Computed values

r2SCAN meta-GGA gives CrBaK2As2 in C2/m, no. 12 an E_f of -0.63 eV per atom.